DFT results

Compound	Space group	Case	Theory	Remark	Result
TaTi4CN4	P3m1, #156	-	r²SCAN	-	calculated band gap 0.00 eV
YPt2Cu	P4/mmm	-	MS2	-	volume 16.4 Å³/atom
Ru5Ge	P2/m, #10	+2% uniaxial strain along [010], other dimensions held	LDA	-	density of states within about 0.2 eV of the Fermi level 1.099 states/eV per atom
Al3BN2As2	P3m1, #156	on the lattice of Al3BN2P2	PBEsol	without LO-TO splitting	highest zone-center phonon frequency 910 cm-1
GaAl6N3As4	C2/m, #12	-	HSE06	-	volume 15.5 Å³/atom
Hf2Mn3Fe	R-3m	-	OFR2	-	density of states within about 0.2 eV of the Fermi level 0.793 states/eV per atom; spin polarisation near the Fermi level 27.04 %; largest spin moment on one atom 1.696 μB
PdCu4	I4/m	+2.25% uniaxial strain along [001], other dimensions held	PBEsol	without LO-TO splitting	highest zone-center phonon frequency 222 cm-1
Mg3RhCu2	P4/mmm	-	PBEsol	-	lowest optical phonon at the zone centre (negative if imaginary) 108.2 cm⁻¹